Calculated properties

At the r2SCAN level, PbLa2O4 [Fd-3m] shows a hole mass (harmonic mean over directions) of 1.036 m_e.
At the PBEsol level, BiAlRbH [P3m1, trigonal] shows a hole mass (harmonic mean over directions) of 0.102 m_e, a shear modulus (Hill average) of 15.06 GPa, a Young's modulus (Hill average) of 37.40 GPa, an elastic constant C11 of 62.82 GPa and an elastic constant C12 of 19.75 GPa.